DFT results

With r2SCAN, we obtain for triclinic LiLa2TaS4O2 (P1, #1) a density of 5.154 g/cm³, a mean distance to the nearest neighbour of 2.216 Å, a lattice constant a of 5.997 Å, a lattice constant b of 6.235 Å, a lattice constant c of 6.241 Å and a mean distance from the Li site to its 6 nearest neighbours of 2.689 Å. Calculations on orthorhombic La4Cu2AuGe (Pmm2, #25) with PBEsol yield a density of 7.895 g/cm³, a mean distance to the nearest neighbour of 2.884 Å, a lattice constant a of 4.153 Å, a lattice constant b of 4.337 Å, a lattice constant c of 11.12 Å and a mean distance from Au to its 9 nearest neighbours of 3.051 Å. Calculations on TiNbPtAl5 (Pmm2) with r2SCAN yield a density of 6.255 g/cm³, a mean distance to the nearest neighbour of 2.700 Å, a lattice constant a of 3.779 Å, a lattice constant b of 3.847 Å, a lattice constant c of 8.597 Å and a mean distance from the Nb site to its 12 nearest neighbours of 2.836 Å. Experimentally, GeSSe (β) has a density of 3.6 g/cm³ (phase obtained by shock compression). Calculations on GeSSe (P-3m1) with r2SCAN+rVV10 yield a density of 4.752 g/cm³, a mean distance to the nearest neighbour of 2.468 Å, a lattice constant a of 3.506 Å, a lattice constant c of 12.06 Å and a mean distance from the Ge site to its 6 nearest neighbours of 2.482 Å. With r2SCAN, we obtain for orthorhombic ordered GaP0.2As0.6Sb0.2 (Imm2, #44) a density of 5.161 g/cm³, a mean distance to the nearest neighbour of 2.459 Å, a lattice constant a of 4.045 Å, a lattice constant b of 4.046 Å, a lattice constant c of 28.55 Å and a mean distance from the Ga site to its 4 nearest neighbours of 2.477 Å. Calculations on tetragonal ZrNbRu (I4mm, #107) with r2SCAN yield a density of 8.899 g/cm³, a mean distance to the nearest neighbour of 2.774 Å, a lattice constant a of 3.219 Å, a lattice constant c of 10.27 Å and a mean distance from the Zr site to its 14 nearest neighbours of 3.056 Å. With r2SCAN, we obtain for rhombohedral InAl4P2N3 (R3m, #160) a density of 3.601 g/cm³, a mean distance to the nearest neighbour of 2.001 Å, a lattice constant a of 3.476 Å, a lattice constant c of 43.19 Å and a mean distance from the N site to its 4 nearest neighbours of 2.047 Å. With PBEsol, we obtain for InAg2Sb (Pmmm) a density of 8.440 g/cm³, a mean distance to the nearest neighbour of 2.888 Å, a lattice constant a of 3.171 Å, a lattice constant b of 4.828 Å, a lattice constant c of 5.812 Å and a mean distance from the Ag site to its 6 nearest neighbours of 2.894 Å.